DFT results

compound  space group  functional  result
tetragonal LaCrFeP2  I-4m2, no. 119  DFT-r2SCAN  reflectance at a wavelength of 450 nm 42 %; reflectance at a wavelength of 550 nm 50 %; reflectance at a wavelength of 633 nm 52 %; reflectance at a wavelength of 650 nm 52 %
monoclinic La2CuFeO6  C2/m, no. 12  DFT-HSE06  calculated E_gap 1.31 eV